{"compound": "monoclinic Ru5Al6", "space_group": "C2/m", "method": "HSE06", "average DOS within approximately ±0.4 eV of the Fermi level [states/eV per atom]": 0.453}
{"compound": "monoclinic SrW2O6", "space_group": "C2/m", "system": "neutral missing O atom (site 1 of 2), 27 atoms per supercell", "method": "PBEsol", "average DOS within approximately ±0.4 eV of the Fermi level [states/eV per atom]": 0.124}
{"compound": "Ti2GaC MAX phase", "space_group": "P6_3/mmc", "system": "Mg substitutional on Ti, 1/16 substitution", "method": "HSE06", "average DOS within approximately ±0.4 eV of the Fermi level [states/eV per atom]": 0.290}
{"compound": "orthorhombic Si4C", "space_group": "Imm2", "system": "As substitutional on Si (site 2 of 5), 1/40 substitution", "method": "r²SCAN", "average DOS within approximately ±0.4 eV of the Fermi level [states/eV per atom]": 0.087}